RPBE+D3 run on ordered Si0.5Ge0.5O2 [P1, No. 1], ordered, space group P1, 62% unlike pairs (remark: doubtful: it includes the strain energy of another functional's geometry) finished: ΔE vs. P21 order = -21.54 meV/atom
PBE+D3 run on GeSiN2O [Cc], Cc order with 43% unlike pairs (remark: doubtful: it includes the strain energy of another functional's geometry) finished: ΔE vs. P21 order = 10.54 meV/atom